DFT results

crystal; space group; system; functional; surface energy [J/m2]
Ag2InGaTe2Se2; #5; (1 1 0) surface; r2SCAN+rVV10; 0.39
LaY2Ag3F12; #143; (01-12) surface; r²SCAN; 0.62
Be2GeSiN4; #121; (1 0 3) surface; r²SCAN; 2.90
Be3(PO4)2; R3; (3-1-21) surface; r²SCAN; 1.02
Mg4W13Ru12; #217; (1 0 0) surface; r²SCAN; 2.59
Li2CaMg2HfN4; #164; (01-13) surface; r2SCAN+rVV10; 1.32
Os2GeSi2; #60; (0 2 1) surface; GGA-PBEsol; 2.13
TaFeSn; #216; (2 1 0) surface; r²SCAN; 2.08
VO2; P21/c; (110) surface; r²SCAN; 0.60
Li7MgBi; #156; (10-13) surface; r2SCAN+rVV10; 0.65
ScIn2GaO6; #146; (10-14) surface; r²SCAN; 1.51
LiAgCd2Ga2S6; #7; (0 1 0) surface; r²SCAN; 0.41